Calculated properties

HISS run on an O vacancy near the interface of orthorhombic HfO2(100) on amorphous SiO2, 3.0 Å into the orthorhombic HfO2 from interface 2, at a site bonded to 4 Hf (remark: one site in one model; a metastable level in HSE06; the defect moves or rebonds away from this site; a nearby site is lower; a lower state of another sort isn't counted; the same calculation in HSE06 missed its lab check) finished: transition level above valence band of orthorhombic HfO2 (+2/+1) = 5.31 eV